{"formula": "Sr2Ag2TeSBr2", "sg": "Imma", "xc": "BEEF-vdW", "remark": "doubtful: it includes the strain energy of another functional's geometry", "enthalpy of formation [eV atom⁻¹]": -1.28}
{"formula": "AuPt3Hf4", "sg": "Pm", "case": "Pd dopant on an Au site, 1 in 4", "xc": "HSE06", "average DOS within approximately ±0.4 eV of the Fermi level [states/eV per atom]": 0.482}
{"formula": "potassium manganese chloride (100)", "sg": "P4/mbm", "case": "10.3 Å film", "xc": "r2SCAN", "remark": "not the ground state", "valence band maximum below the vacuum level [eV]": 5.90}
{"formula": "Zn2Fe", "sg": "I41/amd", "xc": "PBEsol", "cell volume per atom [Å³ per atom]": 12.5}